DFT results

Within r²SCAN, the (11-20) surface of CaLaRh4In2 (P-6m2) (4.5 Å film) is found to have a mean distance to the nearest neighbour of 2.631 Å, a distance between the film's outermost nuclei of 2.874 Å and a shortest distance between two atoms of 2.480 Å.
The neutral Pu vacancy in PuH2 (plutonium dihydride) (Fm-3m, #225) (24-atom cell) was studied in GGA-PBEsol (remark: not the ground state), where its density of states within about 0.4 eV of the Fermi level equals 1.530 states/eV per atom, its spin polarisation near the Fermi level equals 87.99 %, its net spin moment of the cell equals 38.15 μB and its largest spin moment on one atom equals 4.329 μB.
Within r²SCAN, a neutral N self-interstitial in WMo3N2 (tungsten molybdenum nitride) (P-4m2, #115) (24-atom cell, from the pure elements) is found to have a defect formation energy of -0.5 eV.
Within MACE-MPA-0 (machine-learned potential), Co substituting for Fe in D019 Fe3Ga (P63/mmc, #194) (1 in 18) is found to have a substitution energy of -0.1 eV.
The (10-10) surface of Au3Cu2Zn3 (P-62m) (6.0 Å film) was studied in r²SCAN+SOC (remark: doubtful), where its density of states within about 0.2 eV of the Fermi level equals 0.368 states/eV per atom.
Within vdW-DF-cx, VNi3 intermetallic (P63/mmc, #194) is found to have a density of states within about 0.2 eV of the Fermi level of 0.871 states/eV per atom.
Within HSE, MoSn5 intermetallic (I4/mcm, #140) is found to have a density of states within about 0.4 eV of the Fermi level of 0.184 states/eV per atom.
O substituting for N in Ca2RhPdN (calcium rhodium palladium nitride) (P4/mmm, #123) (1 in 6) was studied in r²SCAN, where its lattice constant a equals 4.934 Å, its lattice constant c equals 3.775 Å, its mean distance from the doped site to its 2 nearest neighbours equals 1.999 Å and its change in volume per atom equals -0.394 %.